Calculated properties

- [NbO(C2H4NO2)(OH)3]⁻ anion in water, distorted octahedral, singlet, ligand bound by 1 amine N and 1 carboxyl O; ligand, in any protonation state: glycinate: B3LYP-D4/C-PCM with no outer waters O–H bond length of the H with the most positive partial charge 0.970 Å, zero-point vibrational energy 290.4 kJ/mol, coordination number of Nb 6
- OH-containing amorphous SiO2 (OH/Si molar ratio 1/6, cell composition Si36O75H6), reaction Si-OH + H2O → Si-OH + H2O of one molecule with one Si-OH bond, reaction at Si in 4-fold O coordination, cleaving a representative 1.61 Å bond to O that links 1 H and 1 Si at an angle of 127°: r²SCAN on r²SCAN+rVV10 geometries (remark: the same calculation in r2SCAN+rVV10 missed its lab check on reaction energies; the glass is a bond-switching model; an exchange, so it measures only a rearrangement of the glass) reaction energy (relative to the gas-phase molecule and pristine glass, by-product in the gas phase, negative if exothermic) 0.00 eV
- Co(iPr-amd)2 adsorbed on Co/Si-terminated CoSi(100), iPr-amd: N,N'-diisopropylacetamidinate: r²SCAN+rVV10//rev-vdW-DF2 (remark: the same calculation in rev-vdW-DF2 missed its lab check; the energy of spin polarization is rev-vdW-DF2's; close to its periodic image, so may depend on the cell's size; may be bound too weakly, as this method favours another spin; the slab's lower magnetic state isn't used) adsorption energy, with more negative values meaning stronger binding -3.99 eV
- clean TiN (100) facet, reaction [C2H5O]* + Ru(dmbd)(CO)3 → [C2H5O]Ru(dmbd)(CO)2* + CO (Ru(dmbd)(CO)3 = tricarbonyl(2,3-dimethylbutadiene)ruthenium) at a full inhibitor layer of ethanol (bound by EtOH → C2H5O* + ½ H2; 6.7 per nm²), A = 1.78 nm² per cell: optB88-vdW//r²SCAN+rVV10 (remark: not checked against measurements; from a constrained structure, not a true saddle) transition-state level, with the zero of energy at the separated reactants 5.04 eV, reaction barrier from the adsorbed state 5.63 eV